Computed values

hexagonal ruthenium (space group P6₃/mmc), Mn_Ru-O_i pair, 96-site cell, 1.80 Å separation, no common host neighbours, O with 3 Ru neighbours
functional: DFT (r2SCAN)
shortest O-Ru distance: 1.90 Å